Simulation summary

We ran r2SCAN+rVV10 on CuBiO₂ (space group P2₁/m) and found that its energy relative to the Pma2 structure is -231.0 meV/atom.